First-principles data

At the HSE level, the (20-1) surface of In2Te5 [C2/m] (outermost layer Te, subsurface Te and In, from the bulk band edges) shows an IP of 5.19 eV.
According to HSE, the H_i-v_Ga associate in β-Ga2O3 [C2/m] (remark: the host may rearrange around v_Ga–H_i(+1); v_Ga–H_i can rearrange into a lower defect) has a total spin moment for q = +1 of 1 μB.
According to r²SCAN, the (111) surface of thiospinel CuV2S4 (outermost layer a half-occupied layer of V, subsurface Cu) has a shift of the outer V atoms toward the vacuum, relative to the slab midplane of -0.56 angstrom.
At the HSE level, a Dy atom occupying a Ge lattice site in chalcopyrite BeGeN2 (remark: further charges may be stable; 4f levels left out) shows an acceptor level (-/0) above Ev of 0.89 eV and an acceptor level (-/0) below Ec of 3.57 eV.
At the r²SCAN level, the (0001) surface of Pt2In3 [P-3m1] (outermost layer In, subsurface Pt) shows an isotropic part of the surface stress tensor (positive for tension) of 2.0 N/m.
At the r²SCAN level, the (11-20) surface of Tb3WO6(BO3) [P63] (outermost layer Tb, subsurface TbO2) shows a shift of the outer Tb atoms toward the vacuum, relative to the slab midplane of -0.39 angstrom.
According to r²SCAN, a neutral Sc vacancy in ScAgZn10 [Pmmm] (Sc-rich) (remark: Another defect let the crystal relax to a form that is 35 meV per atom lower, so the crystal is unstable at 0 K, and these numbers are for the undistorted form) has an E_f (unrelaxed) of 2.72 eV and a variation of the total magnetic moment of 0.0 μB.
According to r2SCAN with HSE06 band edges, the point defect Mn_i in monoclinic HfO2 (defect formation energy minimized over growth conditions) (remark: further charges may be stable) has an E_form at the VBM (q = -2) of 14.30 eV and an E_form at the VBM (q = -3) of 20.03 eV.
At the r²SCAN level, ordered Zr0.75Ti0.25N [R-3m] shows an enthalpy of formation of -1.90 eV per atom.
At the r²SCAN level, vacancy-assisted diffusion of substitutional Zn on Be sites in wurtzite BeO (charge state -2) shows a migration energy barrier Em parallel to the (0 0 1) plane of 1.72 eV, a peak energy of the highest guest-atom jump of 0.75 eV and an upper-bound estimate of the three-dimensional migration energy barrier of 1.77 eV.
At the HSE level, a random alloy of Ba5Nb0.5Ta3.5O15 [P-3m1] shows a calculated band gap of 4.42 eV.
According to r²SCAN, the (110) surface of B3 ZnO (outermost layer ZnO, subsurface ZnO) has a surface formation energy of 1.15 J/m2.
At the r2SCAN+rVV10 level, the (110) surface of Sb2Te2S [Pnma] (outermost layer Te, subsurface Te, Sb and Sb, from the bulk band edges) shows an IP of 5.02 eV.
According to r2SCAN with HSE06 band edges, the point defect F_O in Pb2B2O5 [P1] (1a site at x = 0.9, y = 0.43, z = 0.41, growth conditions giving the lowest defect formation energy) (remark: further charges may be stable) has an E_form (EF at midgap) of -0.22 eV.
According to HSE, the (0001) surface of Na3As [P63/mmc] (outermost layer Na, subsurface NaAs, from the bulk band edges) has an electron affinity of 2.21 eV.
According to r²SCAN, the (101) surface of La6Sn3O2 [I4/mmm] (outermost layer La, subsurface O) has a surface formation energy of 0.82 J/m2.
According to r2SCAN with HSE06 band edges, a vanadium-for-Zn substitution in ordered ZnSe0.5S0.5 [P-4m2] has a free-to-bound emission linewidth at 300 K (hole capture in charge state 0) of 0.37 eV.
At the r2SCAN+U level, Ni3O4 [Fd-3m] shows an enthalpy of formation of -1.02 eV per atom.
At the r2SCAN with HSE06 band edges level, the point defect Li_Mg in MgZnSeS [P3m1] (defect formation energy minimized over growth conditions) (remark: further charges may be stable) shows an E_form at the VBM (q = +1) of 0.82 eV, an E_form at the VBM (q = 0) of 0.75 eV and an E_form at the VBM (q = -1) of 1.61 eV.
At the r2SCAN with HSE06 band edges level, interstitial H in YMoB4 [Pbam] (in the growth that favours it most) shows an E_form (EF at midgap) of 1.47 eV.
At the r2SCAN+rVV10 level, AlSe [P63/mmc] shows a monolayer thickness between outermost atomic centers of 4.87 angstrom, a lattice strain on going from bulk to free-standing monolayer of 0.0 %, a centre-to-centre layer separation in the crystal of 8.24 angstrom and a minimum interlayer atom–atom distance of 4.01 angstrom.
At the r2SCAN+rVV10 with HSE06 band edges level, the point defect Y_Mg in Y2MgSe4 spinel shows a donor level (0/+) above Ev of 2.13 eV and a donor level (0/+) below Ec of 0.04 eV.
According to HSE, the point defect F_O in La2MgTiO6 [P21/c] (Wyck. 4e, frac. coords [0.33, 0.22, 0.04]) (remark: further charges may be stable) has a donor level (0/+) above Ev of 4.15 eV and a donor level (0/+) below Ec of 0.79 eV.
At the r2SCAN+U level, the (010) surface of Y4Mo4O11 [Pbam] (outermost layer Y, subsurface Y and 4 O) shows a sphere-integrated magnetisation of the outermost molybdenum atoms of 1.23 μB.